| Compound | System | Method | Remark | FS segregation energy with the solute in its most stable site on either fracture surface, substitutional site in bulk Rh as zero (negative = bound) [eV] |
|---|---|---|---|---|
| Ta at the Rh Σ11 (113) symmetric tilt GB with [11̄0] tilt axis (fcc) | one segregated atom for every 0.84 nm² of boundary | r²SCAN | not checked against measurements | -0.07 |